Computed values

Rh (Fm-3m), S on Rh's site by LAK + defect scattering theory => dρ_0/dc (c → 0) 4.21 μΩ cm per at.%
orthorhombic Al3Ni (Pnma), Ni_Al, the 8d Al site by RPBE + defect scattering theory (remark: not checked against measurements) => direction-averaged residual resistivity per atomic percent in the dilute limit 20.5 μΩ cm per at.%